Calculated properties

sodium selenide NaSe (space group P-1, no. 2) by GGA-PBEsol => average volume per atom 26.9 Å³/atom